Task: estimate the N12 result for a (100) slab of Al2 Au2 Sr1 [P4/nmm] (d_slab = 4.4 Å) (remark: doubtful: it includes the strain energy of another functional's geometry).
Answer: surface energy γ 1.0 J/m²

Task: estimate the HSE06 result for Ba4N2FBr [C2/m].
Answer: unit-cell parameter a 4.056 Å, lattice parameter c 43.76 Å, density 5.404 g/cm^3, mean NN distance 2.875 Å and Ba–neighbour distance averaged over the 3 closest atoms 2.766 Å

Q: What does HSE06 give for Fe_Rh in Cu2 Rh1 [P-3m1] (1 out of 9)?
A: The substitution energy is -0.5 eV.

Q: What does HSE06+D3(BJ) give for Na_Ta (site 2 of 2) in 4Hb-TaSe2 [P63/mmc] (doped with 6.25% sodium) (remark: doubtful: the cells may differ in a second way, such as a distortion that only some of them made, so their differences needn't come from the stated change)?
A: The density of states within about 0.4 eV of the Fermi energy is 0.365 states/eV per atom.

Task: estimate the r2SCAN result for a (100) slab of In7 Pd2 Sc1 [I4/mmm] (d_slab = 4.5 Å).
Answer: mean NN distance 2.779 Å, extent of the slab's atomic coordinates along the surface normal 2.814 Å and shortest interatomic distance 2.704 Å

Q: What does r2SCAN+rVV10 give for Al2 Co6 Mg3 Si1 [Immm]?
A: The enthalpy of formation is -0.1 eV/atom.

Task: estimate the WC result for La1 Po1 [Fm-3m].
Answer: calculated band gap 0.0 eV

Q: What does HSE06 give for B6 Fe2 U1 [Immm]?
A: The density of states within about 0.4 eV of the Fermi energy is 0.284 states/eV per atom, the spin polarisation near the Fermi level is 40.89 % and the highest spin moment of any atom is 1.647 μB.

Task: estimate the HSE06 result for Se_As (next to 4 Ga) in ordered In0.5Ga0.5As0.5Sb0.5 [P-4m2] (1 out of 8) (remark: doubtful: it includes the strain energy of another functional's geometry).
Answer: substitution energy 0.2 eV

Task: estimate the HSE06 result for neutral V_Zn (next to 3 S and 1 Se) in Be2 S3 Se2 Zn3 [R3m] (70-site supercell).
Answer: calculated width of the largest electronic gap close to EF 3.018 eV and highest spin moment of any atom 0.204 μB

Task: estimate the rMS-RPBEl result for a (101) slab of Cu1 Ni5 [P4/mmm] (d_slab = 4.8 Å).
Answer: work function φ 4.4 eV

Task: estimate the PET-MAD-S 1.6+D3(BJ) (machine-learned potential) result for a sheet of Bi2O2ClBr [P4mm] (2 layers).
Answer: cleaving energy 0.4 J/m²

Q: What does r2SCAN+D3(BJ)-ATM give for Ge8Ru2AsP7 [P1] (far pair) (remark: doubtful: it includes the strain energy of another functional's geometry)?
A: The pair binding energy (negative = bound) is 0.015 eV.

Q: What does r2SCAN give for Pt_Ag in Ag2 Mg4 Pd1 [R-3m] (1 out of 8)?
A: The unit-cell parameter a is 4.563 Å, the lattice parameter c is 22.02 Å, the doped-site bond distance d_avg, averaged over the 11 nearest neighbours is 2.841 Å and the volume change per atom is -1.028 %.

Task: estimate the PET-OMat-S (machine-learned potential) result for Fe substituting for Ni in MgNi2P2 [I4/mmm] (1 in 10).
Answer: substitution energy 0.0 eV

Q: What does PBEsol give for neutral V_Sb in ordered Hf0.5Zr0.5Sb0.5As0.5 [P63mc] (32-site supercell)?
A: The density of states within about 0.4 eV of the Fermi energy is 0.394 states/eV per atom.

Task: estimate the optPBE-vdW result for As1 Cd1 Ge1 P1 Sn1 [P1].
Answer: density of states within about 0.4 eV of the Fermi energy 0.119 states/eV per atom

Q: What does PBEsol give for a (10-11) slab of Fe6 Ge4 Mg1 [R-3m] (d_slab = 12.6 Å)?
A: The work function φ is 3.7 eV.

When CaTiO3 (Pnma) is measured, the formation enthalpy is -1660.6 kJ/mol (298 K).
Task: estimate the r2SCAN result for orthorhombic CaTiO3 [Pnma].
Answer: enthalpy of formation -3.5 eV/atom

Q: What does r2SCAN give for neutral V_Sn (site 1 of 3) in Ge3 Si8 Sn3 [R3m] (pure-element reservoirs, 42-atom supercell) (remark: doubtful: a label or description may not fit the structure that was computed)?
A: The defect formation enthalpy ΔHf is 2.1 eV.

Q: What does r2SCAN give for the (010) surface of Y2FeNiGe4 [Amm2] (6.1 Å film)?
A: The density of states within about 0.2 eV of the Fermi energy is 0.609 states/eV per atom, the spin polarisation near the Fermi level is -0.84 % and the highest spin moment of any atom is 2.835 μB.

Q: What does r2SCAN+SOC give for a (100) slab of Ba1 Ga2 In1 Zn1 [Imm2] (d_slab = 11.3 Å)?
A: The calculated band gap is 0.0 eV.

Q: What does HSE06 give for a (11-20) slab of ordered Cd0.6Zn0.4S0.2Se0.8 [R3m] (d_slab = 8.3 Å)?
A: The mean NN distance is 2.479 Å, the extent of the slab's atomic coordinates along the surface normal is 7.029 Å and the shortest interatomic distance is 2.396 Å.

Task: estimate the HSE06 result for Se substituting for N in Mn3N2 [I4/mmm] (1 in 16) (remark: doubtful: the result may have an error that comes from the set-up or the analysis).
Answer: highest spin moment of any atom 3.673 μB